Computed values

Formula & Symmetry & Functional & Result \\
\hline
AsMn2NaO6 & R3, #146 & r2SCAN+U & 2p orbital population per O atom (occupied states) 5.0; occupied O 2p band centre relative to the VBM -3.78 eV \\
Zn$_4$Cu$_7$Mn & P-1, no. 2 & r²SCAN & 3d orbital population per Mn atom (occupied states) 5.6; occupied Mn 3d band center relative to the Fermi level -3.28 eV; 3d orbital population per Cu atom (occupied states) 9.8; occupied Cu 3d band center relative to the Fermi level -3.32 eV; 3d orbital population per Zn atom (occupied states) 10; occupied Zn 3d band center relative to the Fermi level -7.79 eV \\
OsNiBi$_2$O$_8$ & P-1, no. 2 & r2SCAN+U & 6s orbital population per Bi atom (occupied states) 1.7; occupied Bi 6s band center relative to the Fermi level -8.56 eV; 6p orbital population per Bi atom (occupied states) 1.2; occupied Bi 6p band center relative to the Fermi level -4.22 eV; 3d orbital population per Ni atom (occupied states) 8.1; occupied Ni 3d band center relative to the Fermi level -3.26 eV \\
DyAg(C2O4)(SO4)·H2O & C2/m & r2SCAN+rVV10 & 4d orbital population per Ag atom (occupied states) 9.9; occupied Ag 4d band centre relative to the VBM -1.28 eV; 5d orbital population per Dy atom (occupied states) 1.2; occupied Dy 5d band centre relative to the VBM -5.00 eV; 1s orbital population per H atom (occupied states) 0.3; occupied H 1s band centre relative to the VBM -7.84 eV \\
ZrRhLi$_4$O$_6$ & C2, no. 5 & r²SCAN & 4d orbital population per Rh atom (occupied states) 7.0; occupied Rh 4d band centre relative to the VBM -3.41 eV; 4d orbital population per Zr atom (occupied states) 1.9; occupied Zr 4d band centre relative to the VBM -4.12 eV; 2p orbital population per O atom (occupied states) 5.0; occupied O 2p band centre relative to the VBM -3.12 eV \\
Ca2Au4Al3Ge & P-4m2 & r²SCAN & 4p orbital population per Ge atom (occupied states) 3.2; occupied Ge 4p band center relative to the Fermi level -3.59 eV \\
Nd(HCO2)3 & R3m & r²SCAN & 5d orbital population per Nd atom (occupied states) 1.1; occupied Nd 5d band centre relative to the VBM -3.68 eV; 1s orbital population per H atom (occupied states) 0.8; occupied H 1s band centre relative to the VBM -5.43 eV; 2p orbital population per C atom (occupied states) 1.9; occupied C 2p band centre relative to the VBM -5.73 eV \\
RbNaSiS3 & P-1 & r2SCAN+rVV10 & 4p orbital population per Rb atom (occupied states) 6.0; occupied Rb 4p band centre relative to the VBM -9.84 eV; 3p orbital population per Si atom (occupied states) 2.2; 3p orbital population per S atom (occupied states) 4.9; occupied S 3p band centre relative to the VBM -1.76 eV \\
Cu$_3$Li$_4$RbF$_{12}$ & Im-3, no. 204 & r²SCAN & 4p orbital population per Rb atom (occupied states) 5.9; occupied Rb 4p band center relative to the Fermi level -7.78 eV; 3d orbital population per Cu atom (occupied states) 8.9; occupied Cu 3d band center relative to the Fermi level -2.01 eV; 2p orbital population per F atom (occupied states) 5.7; occupied F 2p band center relative to the Fermi level -3.32 eV \\
TiIr$_2$Ge & I4/mmm, no. 139 & r²SCAN & 5d orbital population per Ir atom (occupied states) 8.0; occupied Ir 5d band center relative to the Fermi level -3.73 eV; 3d orbital population per Ti atom (occupied states) 2.9; occupied Ti 3d band center relative to the Fermi level -3.31 eV; 4s orbital population per Ge atom (occupied states) 1.4; occupied Ge 4s band center relative to the Fermi level -10.58 eV \\
Zn$_7$Au$_4$Ba$_3$ & C2/m, no. 12 & r²SCAN & 5p orbital population per Ba atom (occupied states) 6.0; occupied Ba 5p band center relative to the Fermi level -13.74 eV; 5d orbital population per Au atom (occupied states) 9.8; occupied Au 5d band center relative to the Fermi level -4.73 eV; 3d orbital population per Zn atom (occupied states) 10; occupied Zn 3d band center relative to the Fermi level -7.46 eV \\
SnCr$_2$SrO$_6$ & R3, no. 146 & r2SCAN+U & 3d orbital population per Cr atom (occupied states) 4.1; occupied Cr 3d band centre relative to the VBM -2.26 eV; 5s orbital population per Sn atom (occupied states) 0.7; occupied Sn 5s band centre relative to the VBM -6.90 eV; 5p orbital population per Sn atom (occupied states) 0.9; occupied Sn 5p band centre relative to the VBM -4.57 eV \\